Computed values

compound  case  theory  remark  result
Ta at the Cu Σ11 (113) symmetric tilt GB with [1$\bar{1}$0] tilt axis (fcc)  one solute atom per 0.85 nm²  RPBE  only its sign in r2SCAN was checked against measurements  change in Griffith work of interfacial separation per solute atom (Rice-Wang, negative if embrittling), solute kept at the site where cleavage finds it 1.38 eV
magnesium solute at the Σ9 (114)[1$\bar{1}$0] coincidence-site-lattice symmetric tilt boundary in bcc molybdenum  one solute atom per 0.84 nm²  r2SCAN meta-GGA  only its sign was checked against measurements  Rice-Wang strengthening energy per solute atom (positive = strengthening, negative = embrittling), solute in its most stable site on either fracture surface -0.98 eV; Δ(2γ_int), solute at its most stable site on either fracture surface -0.19 J/m2
Si at the Σ13 (31-40)[0001] symmetric tilt grain boundary in hcp Ru  one solute atom per 0.83 nm²  r2SCAN meta-GGA  only its sign was checked against measurements; the host has moments that may be an artifact  change in Griffith work of interfacial separation per solute atom (Rice-Wang, negative if embrittling), solute kept at the site where cleavage finds it -0.21 eV; change in work of separation per area, solute retained at the site exposed by cleavage -0.04 J/m2
hydrogen impurity at the CSL Σ3 (112)[1$\bar{1}$0] symmetric tilt boundary in face-centred cubic rhodium  one solute atom per 0.71 nm²  DFT (PBEsol)  only its sign in r2SCAN was checked against measurements  Rice-Wang strengthening energy per solute atom (positive = strengthening, negative = embrittling), solute in its most stable site on either fracture surface -0.57 eV
interstitial C at the (011) twin boundary in C54 TiSi2  one solute atom per 1.13 nm², with a the shortest axis and c the longest  DFT (PBEsol)  not checked against measurements; the fracture surfaces are metastable  Rice-Wang strengthening energy per solute atom (positive = strengthening, negative = embrittling), solute in its most stable site on either fracture surface -2.18 eV